First-principles data

[r²SCAN with HSE06 band edges] SrTaF7 (space group P21/m), Ta on Sr's site (remark: further charges may be stable): double donor level (2+/1+) below Ec = 1.49 eV
[r²SCAN with HSE06 band edges] Bi2MgO4 (space group C2/m), Bi on Mg's site (remark: further charges may be stable): transition level (1+/3-) below Ec = 0.18 eV
[DD-RSH-CAM] LiNbO₂ (lithium niobite) (space group P6₃/mmc), missing O atom (VO): double acceptor level (1-/2-) below Ec = 0.30 eV
[r²SCAN+rVV10 with HSE06 band edges] C₁₁H₁₆Cl₃N₅Pd (space group P1̄), missing C atom (VC), 2i Wyckoff site with reduced coordinates (0.05, 0.22, 0.07) (remark: further charges may be stable): double acceptor level (1-/2-) below Ec = 0.30 eV
[r²SCAN with HSE06 band edges] zinc blende gallium mononitride (space group F4̄3m), Ga antisite on the N site (GaN) (remark: further charges may be stable): acceptor level (0/1-) below Ec = 0.15 eV
[r²SCAN with HSE06 band edges] beta-yttrium tetrahydroborate, Y self-interstitial (Yᵢ) (remark: further charges may be stable): donor ionization energy (1+/0) = 1.09 eV
[r²SCAN with HSE06 band edges] Sr2InNbO6 (space group P21/c), O vacancy, site 4e at 0.26 0.73 0.46: double acceptor level (1-/2-) below Ec = 0.42 eV
[r²SCAN with HSE06 band edges] russellite bismuth tungsten oxide, substitutional C impurity at the O site (CO), crystallographic site 4a located at 0.23, 0.27, 0.85: transition level (4+/3+) below Ec = 1.19 eV
[r²SCAN with HSE06 band edges] Ba2ZnO3 (space group C2/c), Cr on Zn's site: double acceptor level (1-/2-) below Ec = 0.33 eV
[r²SCAN+rVV10 with HSE06 band edges] alpha-divanadium pentoxide, substitutional Ti impurity at the vanadium site (Ti_{V}): double donor level (2+/1+) below Ec = 1.97 eV
[r²SCAN with HSE06 band edges] Ba5Si2N6 (space group P212121), N on Si's site, site 4a at 0.19 0.38 0.15: transition level (1-/3-) below Ec = 0.29 eV
[r²SCAN with HSE06 band edges] Mg₂AsN₃ (space group Cmc2₁), substitutional Mo impurity at the As site (MoAs): acceptor level (0/1-) below Ec = 0.19 eV
[r²SCAN with HSE06 band edges] zeta-diniobium pentoxide, substitutional P impurity at the Nb site (PNb): transition level (0/2-) below Ec = 0.24 eV
[DD-RSH-CAM] ordered Ba₀.₇₅Sr₀.₂₅TiO₃ (space group I4mm), missing O atom (VO), crystallographic site 8c, frac. coords. [0.25, 0.25, 0.48] (remark: further charges may be stable; By its imaginary polar vibration the perfect crystal would distort at 0 K, and these numbers are for the undistorted form): double donor level (2+/1+) below Ec = 0.70 eV
[r²SCAN with HSE06 band edges] Ca2Ti3O8 (space group C2/m), Nb on Ti's site, site 4h at 0 0.27 0.5 (remark: further charges may be stable): donor ionization energy (1+/0) = 0.71 eV
[r²SCAN with HSE06 band edges] BaZrO₃ (barium zirconium oxide) (space group R3̄c), Zr self-interstitial (Zrᵢ): acceptor level (0/1-) below Ec = 0.38 eV, double acceptor level (1-/2-) below Ec = 0.23 eV
[r²SCAN with HSE06 band edges] 4H-AlN (space group P63mc), Ti on Al's site, site 2a at 0 0 0: acceptor level (0/1-) below Ec = 0.28 eV